the self-trapped-hole peroxide state (q = +2) in a-In-Ga-Zn-O with In:Ga:Zn = 1:1:2 (on atoms up to a few Å from an O site at the VB top, whose original bonds to Zn measured 1.88, 1.90 and 1.91 Å, Fermi level at the CB bottom, compared with the defect-free film) was studied in HSE06 (remark: a learned potential made the glass; not checked against measurements, and a related check on crystals missed; one site in one model; includes a lasting rearrangement of the glass), where its formation energy of the defect in the +2 charge state equals 3.66 eV.

CH3C(O)O* on Ir(211) was studied in rev-vdW-DF2 (remark: this method missed its lab check), where its ΔE_form with CH4, H2O and H2 gases as the energy reference equals 0.71 eV.

CH3N(CH2)CHC(CH2)O adsorbate on Ni-terminated δ-Ni2Si(100) (lattice axes b < a < c) was studied in r²SCAN+rVV10//rev-vdW-DF2 (remark: the same calculation in rev-vdW-DF2 missed its lab check), where its formation energy referenced to gas-phase CH4, H2O, NH3 and H2 equals 5.41 eV.

Ru(CH3NC(CH3)NCH2)(Me-amd) adsorbed on Ru(10-11) (Me-amd: N,N'-dimethylacetamidinate) was studied in optB88-vdW//rev-vdW-DF2 (remark: the same calculation in rev-vdW-DF2 missed its lab check), where its formation energy (reference phases: Ru(s), CH4(g), NH3(g), H2(g)) equals 5.40 eV.

Within rev-vdW-DF2, atomic H adsorbed on Al/Sc-terminated Al3Sc(111) precovered with 13.8 Al per nm² (simulation cell of 1.16 nm² in the surface plane) (remark: this method missed its lab check on clean surfaces) is found to have a formation energy relative to H2(g) of 0.06 eV and an E_ads − E_ads(clean surface), positive if weaker of 0.49 eV.

interstitial H in amorphous Ga-Zn oxide (Ga:Zn = 1:1) (mean over sites, Fermi level at the conduction band minimum, against ½H2) was studied in HSE06 (remark: a learned potential made the glass; not checked against measurements; some of its traps are shallow in r2SCAN, and may ionise in a larger cell), where its formation energy of the defect in the -1 charge state equals 0.34 eV.

CF2C(O)CHC(CF)O* on Cu(111) was studied in rev-vdW-DF2 (remark: this method missed its lab check), where its formation energy referenced to gas-phase H2O, CH4, HF and H2 equals 10.67 eV.

CH3C(C)C* on Rh(111) was studied in r²SCAN+rVV10//rev-vdW-DF2 (remark: the same calculation in rev-vdW-DF2 missed its lab check; the slab's lower magnetic state isn't used), where its formation energy ΔE_f with respect to gaseous CH4 and H2 equals 4.50 eV.